formula, method, work of separation (WoS) [J m-2], smallest cross-interface atomic separation [Å], Φ(BaAg5) − Φ(NbAs2) [eV]
P6/mmm BaAg5(10-10)/C2/m niobium diarsenide (001) junction, r²SCAN+rVV10, 2.16, 2.47, -2.29